When Y3Al7C7 (#147) is calculated with r²SCAN, the net magnetic moment μ is 0.00 μ_B/atom.